Calculated properties

Ru2 Ta1 Ti1 (P4/mmm) / r2SCAN meta-GGA / density of states within about 0.2 eV of the Fermi energy 0.724 states/eV per atom / mean Fermi velocity ⟨v<sub>F</sub>⟩ 3.127 10⁵ m/s
Na1 S2 Ti1 (R-3m) / DFT (PBEsol) / density of states within about 0.2 eV of the Fermi energy 0.622 states/eV per atom / mean Fermi velocity ⟨v<sub>F</sub>⟩ 3.092 10⁵ m/s / G<sub>Hill</sub> 42.22 GPa / E<sub>Hill</sub> 104.9 GPa / elastic stiffness constant C<sub>11</sub> 136.6 GPa / elastic stiffness constant C<sub>12</sub> 32.74 GPa
Ti (Fm-3m) / r2SCAN meta-GGA / density of states within about 0.2 eV of the Fermi energy 1.558 states/eV per atom / mean Fermi velocity ⟨v<sub>F</sub>⟩ 3.514 10⁵ m/s / G<sub>Hill</sub> 39.94 GPa / E<sub>Hill</sub> 107.1 GPa / elastic stiffness constant C<sub>11</sub> 137.0 GPa / elastic stiffness constant C<sub>12</sub> 99.45 GPa [measured: Ti (P63/mmc): Young's modulus 120 GPa (typical value); Ti (alpha, hcp, P63/mmc): shear modulus 44 GPa (commercially pure)]
C1 Lu3 Pb1 (Pm-3m) / SCAN / density of states within about 0.2 eV of the Fermi energy 0.410 states/eV per atom